Q: What does DFT-r2SCAN give for NbO8TiV2 [Pm] (+6.75% [010]/[100] shear strain)?
A: The magnetic moment per atom is 0.24 μB/atom.

Task: estimate the r2SCAN+rVV10 result for S2Se2VW [P-6m2].
Answer: magnetic moment per atom 0.15 μB/atom

Q: What does DFT-PBE give for IrO8RuTa2 [Cmmm]?
A: The magnetic moment per atom is 0.07 μB/atom.

Task: estimate the DFT-PBEsol result for FeHO2 [Cmcm].
Answer: magnetic moment per atom 0.25 μB/atom

Q: What does DFT-PBE give for ReFePtNi [Pmmm] (on the lattice of MnFePtNi)?
A: The magnetic moment per atom is 0.62 μB/atom.

Q: What does DFT-PBEsol give for CoMnSn2 [Fm-3m] ((111) plane strained biaxially by -1.6%) (remark: not the ground state)?
A: The magnetic moment per atom is 0.77 μB/atom.

Q: What does DFT-PBEsol give for GeFe2O4 [Fd-3m] (+0.75% biaxial strain in the (111) plane)?
A: The magnetic moment per atom is 1.14 μB/atom.

Task: estimate the DFT-PBE result for AlFeLa2O6 [R-3] (+1.5% equibiaxial strain in (0001), other strain components zero) (remark: not the ground state).
Answer: magnetic moment per atom 0.50 μB/atom